DFT results

| Compound | Symmetry | System | observed | Functional | Remark | Result |
|---|---|---|---|---|---|---|
| indium fluoride | Im-3 | nonmagnetic calculation | InF3 (R-3c): band gap 8.2 eV | GGA-PBE | - | theoretical band gap 3.94 eV |
| Ag3 F6 Na3 O6 W2 | R-3 | - | - | r2SCAN+rVV10 | - | net moment 0.00 μB per atom |
| MgMn4O8 (magnesium manganese oxide) | Imm2 | - | - | r2SCAN+U | - | largest atomic moment 3.36 μB; magnetisation 0.00 T; lead of parallel spins over the best other order -3 meV per magnetic atom |
| Al2SiCN2 | P63mc | - | - | a learned potential, harmonic, on a structure that the potential relaxed and DFT didn't | - | lowest optical phonon at Γ (negative if imaginary) by a learned potential 119 cm⁻¹; highest phonon at Γ without the LO shift by a learned potential 922 cm⁻¹; lowest phonon among the waves that double the cell (negative if imaginary) by a learned potential 67 cm⁻¹; most imaginary phonon (negative, or 0 if there is none) by a learned potential 0 cm⁻¹; top of the phonon spectrum by a learned potential 1004 cm⁻¹; mean phonon frequency by a learned potential 558 cm⁻¹ |
| As1 F9 Pb1 | C2/c | - | - | r²SCAN | - | energy of formation -2.13 eV per atom |
| alpha-silver metavanadate | C2/c | - | - | GGA-PBEsol | - | energy of formation -1.68 eV per atom |
| NdMg2Cd intermetallic | Fm-3m | - | - | r²SCAN | - | energy of formation -0.20 eV per atom |
| titanium(III) sulfide | Cmc2_1 | - | - | r²SCAN | the magnetic order is undecided | net moment 0.00 μB per atom |
| YCo4Ni | P6/mmm | - | - | r²SCAN | - | largest atomic moment 1.86 μB; magnetisation 0.97 T; size of the spin polarisation at Fermi level 69 %; lead of parallel spins over the best other order 35 meV per magnetic atom |
| As2 Cl4 Te9 | C2 | - | - | r2SCAN+D4 | - | density 4.60 g/cm³; energy above competing phases 42 meV/atom |
| beta-palladium(II) chloride | R-3 | - | - | HSE06 | - | theoretical band gap 2.54 eV |
| B3 N7 Si3 | R3 | - | - | r²SCAN | - | volume 8.2 Å³ per atom |